DFT-HSE06 run on Sc2HfN3 (Immm, no. 71) finished: N(E) within ~0.2 eV of EF = 0.148 states/eV per atom, isotropic shear modulus μ (Hill approximation) = 187.6 GPa, aggregate Young's modulus Y (VRH) = 446.3 GPa, Poisson's ratio νH in the Hill approximation = 0.190, polycrystalline longitudinal sound velocity = 8.040 km/s, polycrystalline transverse sound velocity = 4.976 km/s
DFT-HSE06 run on TaSiP (P4/nmm, no. 129) finished: N(E) within ~0.2 eV of EF = 0.174 states/eV per atom
HISS run on Pd5Pb (C2/m, no. 12) finished: N(E) within ~0.2 eV of EF = 0.319 states/eV per atom
DFT-PBEsol run on Zr2Al (P-62m, no. 189) finished: N(E) within ~0.2 eV of EF = 0.884 states/eV per atom
DFT-PBEsol run on Sr2Au3Sn (R-3m, no. 166) finished: N(E) within ~0.2 eV of EF = 0.420 states/eV per atom, isotropic shear modulus μ (Hill approximation) = 28.03 GPa, aggregate Young's modulus Y (VRH) = 74.32 GPa, single-crystal elastic constant C11 = 105.3 GPa, single-crystal elastic constant C12 = 46.22 GPa, single-crystal elastic constant C13 = 55.08 GPa
MS2 run on Y3RhAl3Sn2 (P-62m) finished: N(E) within ~0.2 eV of EF = 0.258 states/eV per atom
TM run on cubic Laves phase ZrCo2 finished: N(E) within ~0.2 eV of EF = 1.264 states/eV per atom
rev-vdW-DF2 run on Au4CuGa (Cmmm, no. 65) finished: N(E) within ~0.2 eV of EF = 0.338 states/eV per atom
PBEsol+SOC run on Ca2Au4ZnGaIn2 (C222), on the lattice of Ba2Au4ZnGaIn2 finished: N(E) within ~0.2 eV of EF = 0.506 states/eV per atom
DFT-r2SCAN run on NbMoGe2 (Imm2, no. 44) finished: N(E) within ~0.2 eV of EF = 0.622 states/eV per atom, mean Fermi speed = 3.062 10⁵ m/s, orientationally averaged unscreened plasma frequency = 3.377 eV, direction-averaged ρλ = 16.15 10⁻¹⁶ Ω m²
DFT-PBEsol run on Zr2CuPdAl2 (C2/m, no. 12) (remark: doubtful: two programs disagree under PBEsol) finished: N(E) within ~0.2 eV of EF = 1.054 states/eV per atom, largest single-site spin moment (m_max) = 0.274 μB
DFT-r2SCAN run on SrRuGa3 (I4mm) finished: N(E) within ~0.2 eV of EF = 0.522 states/eV per atom, orientationally averaged unscreened plasma frequency = 4.274 eV, in-plane Drude plasma frequency = 4.589 eV, intraband plasma energy for polarisation parallel to the c axis = 3.563 eV, direction-averaged ρλ = 15.32 10⁻¹⁶ Ω m², ρλ perpendicular to the c-axis = 12.78 10⁻¹⁶ Ω m²
DFT-PBEsol run on ZrNbSiC (P-6m2, no. 187), using the ZrNbAlC cell parameters finished: N(E) within ~0.2 eV of EF = 0.500 states/eV per atom
DFT-r2SCAN run on D022 TaAl3, (100)-plane biaxial strain: -0.5% finished: N(E) within ~0.2 eV of EF = 0.149 states/eV per atom, E_strained − E_unstrained = 0.725 meV per atom, mean in-plane stress σ∥ (positive = tensile) = -1.520 GPa, mean Fermi speed = 3.423 10⁵ m/s
DFT (LDA) run on CdNi2Ga (P4/mmm, no. 123), using the MgNi2Ga cell parameters finished: N(E) within ~0.2 eV of EF = 0.524 states/eV per atom, mean Fermi speed = 5.582 10⁵ m/s
HISS run on Zr2VC3 (Immm, no. 71) finished: N(E) within ~0.2 eV of EF = 0.248 states/eV per atom
WC run on BaPdSiGe2 (I4mm, no. 107) finished: N(E) within ~0.2 eV of EF = 0.396 states/eV per atom
AM05 run on NbSiP (P4/nmm, no. 129), shear strain of +1.5% between the [001] and [110] directions finished: N(E) within ~0.2 eV of EF = 0.204 states/eV per atom, E_strained − E_unstrained = 0.038 meV per atom, shearing stress (τ) = 0.415 GPa
DFT-r2SCAN run on Nb3MoO6 (R3) finished: N(E) within ~0.2 eV of EF = 0.650 states/eV per atom
DFT (LDA) run on W2GeSi3 (Amm2, no. 38) finished: N(E) within ~0.2 eV of EF = 0.117 states/eV per atom
SCAN run on Ru2CuNi (P4mm), on the lattice of Ru2PtNi finished: N(E) within ~0.2 eV of EF = 1.052 states/eV per atom, mean Fermi speed = 3.563 10⁵ m/s
AM05 run on SrHg2O3 (Immm) finished: N(E) within ~0.2 eV of EF = 0.225 states/eV per atom
HISS run on Au2In3Sn (R3m, no. 160) finished: N(E) within ~0.2 eV of EF = 0.311 states/eV per atom
r2SCAN+SOC run on LaZnAl (Imm2, no. 44), +2% biaxial strain parallel to (001), zero out-of-plane strain finished: N(E) within ~0.2 eV of EF = 0.432 states/eV per atom, E_strained − E_unstrained = 8.159 meV per atom, mean in-plane stress σ∥ (positive = tensile) = 2.732 GPa
r2SCAN+rVV10 run on Hf2ZrSeTe5 (P3m1, no. 156) finished: N(E) within ~0.2 eV of EF = 0.178 states/eV per atom
LDA+SOC run on 1T-NbSe2, at p = 8 GPa finished: N(E) within ~0.2 eV of EF = 0.548 states/eV per atom, mean Fermi speed = 5.130 10⁵ m/s
OFR2 run on LaPtAs (I41md), -1.5% biaxial strain in the (110) plane finished: N(E) within ~0.2 eV of EF = 0.450 states/eV per atom, E_strained − E_unstrained = 6.530 meV per atom, mean in-plane stress σ∥ (positive = tensile) = -3.093 GPa
DFT-HSE06 run on Sr3InO (Pm-3m), +1% biaxial strain in the (001) plane finished: N(E) within ~0.2 eV of EF = 0.664 states/eV per atom, E_strained − E_unstrained = 0.302 meV per atom, mean in-plane stress σ∥ (positive = tensile) = 0.184 GPa
WC run on HfVZn (P4/nmm) finished: N(E) within ~0.2 eV of EF = 1.121 states/eV per atom
vdW-DF-cx run on SrLaZn2Sb2 (P-3m1), on the lattice of SrLaCu2Sb2 finished: N(E) within ~0.2 eV of EF = 0.512 states/eV per atom
HSEsol run on MnCo (Pmma, no. 51), (001)-plane biaxial strain: -0.5% finished: N(E) within ~0.2 eV of EF = 0.412 states/eV per atom, mean Fermi speed = 5.879 10⁵ m/s, E_strained − E_unstrained = 1.107 meV per atom, mean in-plane stress σ∥ (positive = tensile) = -3.839 GPa
optB86b-vdW run on MgSnCu3Ag (R3m, no. 160) finished: N(E) within ~0.2 eV of EF = 0.162 states/eV per atom